Simulation summary

c-Si, zinc–nitrogen defect pair (ZnSi–NSi), trigonal C_3v center, charge q = -1 by DFT (r2SCAN) → average N–Si bond length (3 bonds of the defect N, 64-site supercell, single k-point) 1.868 angstrom, total spin moment m_spin 0 μB
HfO2 [Pca21], carbon atom occupying an oxygen lattice site (CO), charge -1, spin 1/2, on the O site with 4 Hf at a mean 2.18 Å, about C1 symmetry, nucleus: Hf with 6 O at 2.09 to 2.31 Å and 1 C at 2.21 Å, 2.21 Å from the atom with the most spin by PBEsol on HSE06 geometries (remark: the electron may be partly the host's own) → local spin population from Voronoi analysis 0.035 electrons
amorphous indium gallium zinc oxide with an atomic ratio of In:Ga:Zn = 1:3:6, Zn atom (neighbours O at 1.91, 1.96 and 2.01 Å; H at 1.71 Å; nearest metal Zn at 2.89 Å; 1.71 Å from the defect) at interstitial H (charge -1; as H on metal; nearest metals Zn at 1.7 Å, In at 1.8 Å, In at 2.7 Å, Zn at 3.3 Å and In at 3.4 Å) by r2SCAN ΔSCF (remark: not checked against measurements; a learned potential made the glass; usually not the lowest form at this charge; without the cell's charged background, about 0.2 eV higher per unit of positive charge) → zinc 2p core-level binding energy minus its mean value in the film without defects -0.04 eV
product complex for the gas-phase ligand-exchange reaction RuF5 + AlCl3 → RuClF4 + AlCl2F, total spin 3/2 by r2SCAN-D4//ωB97X-D3(BJ) (remark: not checked against measurements; spin-contaminated) → 298 K enthalpy referenced to the isolated reactants -267.5 kJ mol⁻¹